Within harmonic transition-state theory on RPBE//rev-vdW-DF2, the reaction Sc(acac)3* + H* → Sc(acac)2* + Hacac* on Al/Sc-terminated Al3Sc(111) precovered with 6.9 H per nm² (2.03 nm² cell, Hacac: acetylacetone (enol), acac: acetylacetonate) (remark: the saddle has no imaginary mode on a rigid slab; the layer rearranges into a higher form than its reference, and a lower one may exist; the search may have missed a lower arrangement of the layer; the barrier may be too low, as DFT didn't follow the whole path; DFT didn't follow the whole path; may be too fast, as any rise to the separated fragments isn't counted) is found to have a lg(kf/s⁻¹) at 200 °C, site-normalised, unit coverages of -13.5, a lg(kf/s⁻¹) at 300 °C, site-normalised, unit coverages of -8.9 and a lg(kf/s⁻¹) at 400 °C, site-normalised, unit coverages of -5.7.
Within RPBE + harmonic transition-state theory on rescaled r2SCAN geometries and vibrations, diffusion of interstitial phosphorus in Ru2Al3 (I4/mmm) (parallel to the (001) plane, where diffusion is fastest, p(P2) = 1 bar, dilute limit, compound formation neglected) (remark: not checked against measurements) is found to have a base-10 logarithm of the permeability in atoms per meter per second at 100 °C of -22.3, a base-10 logarithm of the permeability in atoms per meter per second at 400 °C of -4.7 and a base-10 logarithm of the permeability in atoms per meter per second at 800 °C of 3.5.
Within ωB97M-V/C-PCM//B3LYP-D4, HF2⁻-induced Si–Si cleavage of Si(SiH3)F2-SiH3 in water (cluster model for Si) (1 additional explicit water molecule(s), etchant 1 mol/L, associative pathway) (remark: this method missed its lab check; the change with temperature is unreliable; with so few waters the barrier may be far off) is found to have a decadic logarithm of the Eyring–Polanyi rate per bond in s⁻¹ at 80 °C with etchant at 1 mol dm⁻³ of 4.2.
A Ga atom (bonded to 4 O at 1.83 to 1.87 Å) (the lower in coupling of 2 such) in amorphous In-Ga oxide (In:Ga = 1:2) (defect-free, quenched sample 7) was studied in DFT (r2SCAN) (remark: such values missed their lab check; a learned potential made the glass), where its C_Q(⁷¹Ga) equals 10.4 MHz and its EFG asymmetry parameter η equals 0.84.
Within detailed balance with unit sticking on optB88-vdW//rev-vdW-DF2, CF2CCHC(CF2)OH on θ-CuAl2(101), Al/Cu termination (remark: the same calculation in rev-vdW-DF2 missed its lab check on binding energies) is found to have a log10(kd/s⁻¹) for desorption at 200 °C of -6.0, a log10(kd/s⁻¹) for desorption at 300 °C of -1.6 and a log10(kd/s⁻¹) for desorption at 400 °C of 1.5.
a parallel bilayer of Sb2Te3 in AbCaB BcAbC stacking (site letters run upward through the stack, cations lowercase and anions uppercase) was studied in optB86b-vdW (remark: not checked against measurements; sensitive to the choice of valence shells), where its energy relative to AbCaB CaBcA stacking equals 170.92 meV per unit cell and its vdW gap d_vdW (atomic plane to atomic plane) equals 3.821 Å.
Within DD-PBE0 on HSE06 geometries, the C_O-S_O associate in alpha-quartz SiO2 (charge +1, spin 1/2, about C1 symmetry, nucleus: S with 1 C at 1.76 Å and 2 Si at 2.18 to 2.27 Å, part of the defect, 1.76 Å from the atom with the most spin) (remark: the isotropic part lacks core polarization) is found to have an isotropic component of the sulfur-33 hyperfine interaction of 25.6 MHz and a uniaxial hyperfine constant (A∥ − a)/2 of sulfur-33 of 8.52 MHz.
Within PBE0-D3(BJ)//ωB97X-D3(BJ), the gas-phase ion-pair formation e⁻ + Cu(acac)(NMe3) → Cu(NMe3)⁺ + acac⁻ + e⁻ (acac: acetylacetonato) (remark: not checked against measurements) is found to have a 0 K thermochemical threshold energy of 6.87 eV.
Within LAK on r2SCAN geometries, an O atom (bonded to 1 In, 1 Ga and 2 Zn; 3.60 Å from the defect) at an O vacancy holding one H (charge -1; as H on metal; the missing O was bonded to 1 In and 3 Zn; nearest metals Zn at 1.7 Å, In at 1.8 Å, Zn at 2.2 Å, Zn at 2.5 Å and Zn at 3.5 Å) in amorphous In-Ga-Zn oxide (In:Ga:Zn = 1:1:2) (remark: such values missed their lab check; a learned potential made the glass; it may ionize in a larger cell; metals trap two of the electrons, and in HSE06 such forms are almost never as stable as charge +1) is found to have a ¹⁷O quadrupole coupling constant (C_Q) of -1.95 MHz.
an extra In atom in amorphous Ru50Ti50 (relaxed from the largest voids, mean over sites) was studied in DFT (r2SCAN) (remark: not checked against measurements; a learned potential made the glass), where its E_sol vs. bulk In equals 0.15 eV.
Within r2SCAN+rVV10//rev-vdW-DF2, bond cleavage in Hf(CH2)(CH3)* to yield Hf(CH3)* and CH2* on the Si-terminated HfSi(210) slab (bulk cell with b < c < a) (remark: this method puts whole depositions too far uphill) is found to have a surface reaction energy ΔE, each adsorbate in its own cell of 0.51 eV.
self-trapped holes (a peroxide at charge +2) in amorphous InGaZnO4 (cooled at 3 K/ps) (on atoms within a few Å of an O site at the top of the valence band, originally bonded to Ga at 1.86 Å, Zn at 2.01 Å, Ga at 2.08 Å, Zn at 2.16 Å, Fermi level at the conduction band minimum, against the perfect film) was studied in HISS (remark: a learned potential made the glass; not checked against measurements, and a related check on crystals missed; one site in one model), where its formation energy in charge state +2 equals 3.96 eV.
a Ga dangling bond (backed by three N) with added H near the interface of SiO2 on the polar faces of GaN (0.6 Å into the GaN from interface 1, the Ga face, (0001), of GaN against SiO2) was studied in DFT (r2SCAN) (remark: one site in one model; a lower structure may be missing; not checked against measurements), where its H binding energy, interstitial reference 4.8 Å into the GaN (positive = bound), EF at the GaN midgap equals 1.03 eV and its binding energy (bound if positive) versus interstitial H at a depth of 4.8 Å in GaN, Fermi energy at the CBM of GaN equals 2.99 eV.
In interstitial near the amorphous Al2O3/amorphous InGa3Zn2O8 interface (3.8 Å into the amorphous InGa3Zn2O8 from interface 1, bonded to 5 O at charge +3) was studied in TASK (remark: one site in one model; shallow levels aren't counted; includes a wider rearrangement of the stack; the defect moves or rebonds away from this site), where its charge state stable throughout the band gap of amorphous InGa3Zn2O8 equals 3 e.
An O atom (bonded to 1 Ga and 2 Zn; to 1 Ga and 3 Zn without the defect; 3.89 Å from the defect) at interstitial H (charge +1; as a hydroxyl; nearest metals Zn at 2.4 Å, Zn at 2.4 Å, Zn at 2.4 Å, Zn at 2.7 Å and Ga at 2.7 Å) in gallium zinc oxide (amorphous, 1 Ga per 1 Zn) was studied in DFT (r2SCAN) (remark: not checked against measurements; a learned potential made the glass; without the cell's charged background, about 0.2 eV higher per unit of positive charge; with the core hole its sign may differ), where its initial-state oxygen 1s core-electron binding energy minus its mean value in the film without defects equals -0.11 eV and its ΔEB(O 1s, initial state) with respect to the same site in the defect-free cell equals -0.06 eV.
Within RPBE on r2SCAN geometries, vacancy-mediated migration of iridium in OsAl (Pm-3m) (Al-site species + V_Al pair, chemical-potential range cut off by elemental precipitation or spontaneous vacancies, stability against other compounds not imposed) (remark: the same calculation in r2SCAN missed its lab check; an upper bound; diffusion in real samples may be far faster) is found to have an activation energy of diffusion with equilibrium vacancies, Os-rich of 5.29 eV and an activation energy of diffusion with equilibrium vacancies, Al-rich of 6.01 eV.
Within HSE06 ΔSCF on r2SCAN+rVV10 geometries, a surface Hf atom (bonded to 6 O, and to Cl of the adsorbate; 4.0 Å below the adsorbate-free surface's top heavy atom) beside intact adsorbed Cl2 on amorphous HfO2 with 6.7 F atoms/nm² (0.84 nm⁻² coverage) (remark: its lab check passed, but had no case like this; one small patch, and a learned potential made the glass; the surface is metastable, as it has a lower form; less sure for a transition metal in a compound) is found to have a XPS chemical shift of Hf 4f7/2 from the substrate component of -0.01 eV.
Within RPBE on rescaled r2SCAN geometries, a freestanding 3.06 nm thick membrane with (100) surface orientation, made of RuSi (Pm-3m) (21-layer slab, Si-terminated on both sides) (remark: not checked against measurements) is found to have an energy per atom relative to the bulk crystal at 0 K (excess atoms referenced to diamond-structure Si) of 0.098 eV per atom and an E_excess/A_nominal at 0 K (surplus atoms vs. diamond Si) of 1.91 J m-2.
An O atom (neighbours Ga at 1.79 Å (which has 3 O), Ga at 1.87 Å (4 O), Zn at 2.01 Å (4 O); 3.62 Å from the defect) at an O vacancy (charge +2; the missing O was bonded to 1 In, 1 Ga and 1 Zn; nearest metals In at 2.1 Å, Zn at 2.3 Å, Ga at 2.6 Å, Ga at 3.7 Å and Ga at 3.9 Å) in amorphous In-Ga-Zn oxide (In:Ga:Zn = 1:2:1) (1 eV broadening, energy scale calibrated to ZnO's measured peak) was studied in r2SCAN with a full core hole (remark: not checked against measurements; a learned potential made the glass), where its peak absorption cross section at the oxygen K edge (1st peak out of 2) equals 1.01 Mb and its O K-edge absorption cross section at the 2nd of 2 peaks equals 0.88 Mb.
an isolated Mo atom dissolved in a-SiO2 (OH:Si = 1:6) (in charge state +1, mean value across supercells) was studied in DD-PBE0 on r2SCAN geometries (remark: not checked against measurements; the glass is a bond-switching model; a lower path may be missing; an electronic state is unsure; a saddle is unconfirmed), where its migration energy barrier to a distance of 10 Å, referenced to the lowest site equals 3.17 eV.
wurtzite ZnS with Cd on 41.7% of the cation sites (stress-free, one quasi-random Zn28Cd20S48 cell, single domain) was studied in DFT (r2SCAN) (remark: not checked against measurements), where its elastic stiffness constant C11 equals 104 GPa, its elastic stiffness constant C12 equals 55 GPa, its elastic stiffness constant C13 equals 46 GPa, its elastic stiffness constant C33 equals 122 GPa and its elastic stiffness constant C44 equals 22 GPa.
A Si atom (bonded to 1 S at 2.13 Å and 3 Si at 2.31 to 2.34 Å; bonded to the added S; 1.3 Å into the Si from the interface) at a Si dangling bond (backed by three Si, a model of the Pb1 centre) with added SH (charge 0; 0.4 Å into the Si from the interface) in a stack of Si(001)–Si4O5N2 interface was studied in r2SCAN ΔSCF on HSE06 geometries (remark: atoms' shifts narrowly missed their lab check; one small model of the interface; the frozen core made Si's shifts 12% too large in test molecules), where its ΔEB(Si 2p) referenced to the mean EB inside the Si without the defect equals 0.23 eV.
cyclo[C(CH2CH3)CH2CH2CH2CH] adsorbed on Co/Si-terminated CoSi2(110) was studied in r2SCAN+rVV10//rev-vdW-DF2 (remark: the same calculation in rev-vdW-DF2 missed its lab check), where its adsorption energy, with more negative values meaning stronger binding equals -1.36 eV and its reaction energy of formation from gaseous CH4 and gaseous H2 equals 5.29 eV.
an O vacancy decorated with 2 H atoms in the interfacial region of amorphous HfO2 on monolayer WS2 (1.1 Å into the a-HfO2 from interface 1) was studied in HSE06+D3(BJ) (remark: one site in one model; the passivant doesn't stay bonded at the defect), where its total spin moment in charge state +3 equals 1 Bohr magnetons and its largest Hirshfeld atomic magnetic moment, on Hf, in charge state +3 equals 0.39 Bohr magnetons.